Calculated properties

[r2SCAN] Ti2GaN [No. 160]: volume = 13 Å³ per atom
[r2SCAN+rVV10] Si2Cl [No. 166] (remark: without LO-TO splitting): top optical phonon = 587 cm⁻¹
[PBEsol+DMFT] LiZrRhSn [No. 216]: largest lasting moment of a d shell in the paramagnet = 0.000 μB, largest instantaneous moment of a d shell = 1.188 μB
[r2SCAN+D4] CdBeSSe [No. 31], +2.4% biaxial strain in the (001) plane: computed band gap = 2.4 eV
[PBEsol] Ni9InSb2 [No. 164]: volume = 12 Å³ per atom
[PBEsol] Ca2VNi2 [No. 12]: volume = 19 Å³ per atom
[r2SCAN+D3(BJ)] scheelite calcium tungstate: mean electronic relative permittivity = 3.605, long-wavelength refractive index (mean over directions) = 1.899, birefringence (extraordinary less ordinary index) = 0.012 [experimental value: electronic permittivity = 3.75 (scheelite, along c), refractive index = 1.92 (tetragonal, anisotropic), size of the birefringence = 0.017 (scheelite, single crystal, natural gem mineral)]
[PBEsol] SrCaAu2Al2 [No. 164]: volume = 23 Å³ per atom
[rMS-RPBEl] Mg3TiRh4 [No. 166]: density of states within about 0.2 eV of the Fermi level = 0.409 states/eV per atom
[PET-MAD-S 1.6 (machine-learned potential)] Nb2Al3 [No. 83]: volume = 16 Å³ per atom
[rev-vdW-DF2] Mg2SCl2 [R-3m]: energy of formation = -1.9 eV per atom
[r2SCAN] Sr5Ca3Ru2N8 [P1]: energy of formation = -0.6 eV per atom
[BLYP] Ga3SiCN3 [Pm]: computed band gap = 2.7 eV
[r2SCAN] LaPtGe [No. 109]: density of states within about 0.2 eV of the Fermi level = 0.564 states/eV per atom, Drude plasma energy (mean over directions) = 3.011 eV, Drude plasma energy (in the basal plane) = 3.201 eV, Drude plasma energy (along c) = 2.591 eV, resistivity times mean free path, ρλ (mean over directions) = 22.43 10⁻¹⁶ Ω m², resistivity times mean free path, ρλ (in the basal plane) = 19.69 10⁻¹⁶ Ω m²
[OFR2] ordered Sn0.5Si0.5O2 [No. 65], +3% biaxial strain in the (010) plane, other dimensions held: energy relative to the unstrained cell = 37.78 meV/atom, mean in-plane stress, positive in tension = 18.92 GPa
[r2SCAN] SrSnO3 [Cmcm], -0.8% uniaxial strain along [100]: longest distance from Sr to its first shell of neighbours = 2.637 Å, mean transverse strain = 0.135 %
[SevenNet-l3i5 (machine-learned potential)] Li2SrPbSb2 [No. 164]: energy of formation = -0.6 eV per atom
[HSE06] Sc2NbPt6Ni3 [No. 12]: density of states within about 0.4 eV of the Fermi level = 0.320 states/eV per atom, energy of mixing from ScPt2Ni and NbPt2Ni in the P4/mmm structure = -15.02 meV/atom
[r2SCAN+D3(BJ)] As4S3O [No. 1], +3% biaxial strain in the (001) plane, other dimensions held: lowest optical phonon at the zone centre (negative if imaginary) = 56.50 cm⁻¹
[optPBE-vdW] Li2AuCu3 [No. 123]: lowest optical phonon at the zone centre (negative if imaginary) = 85.01 cm⁻¹
[r2SCAN] Sr2SnO2SeS [No. 8], -0.5% biaxial strain in the (100) plane (remark: without LO-TO splitting): top optical phonon = 596 cm⁻¹
[PBEsol] SiO2 [P6322], +1.12% shear strain between [11-20] and [1-100]: energy relative to the unstrained cell = 0.254 meV/atom, shear stress = 0.485 GPa
[optB88-vdW] Hf2GaN [No. 160]: density of states within about 0.2 eV of the Fermi level = 0.351 states/eV per atom, mean Fermi velocity = 5.042 10⁵ m/s
[r2SCAN] Ni3NCl2I [No. 6] (remark: doubtful; without LO-TO splitting): top optical phonon = 700 cm⁻¹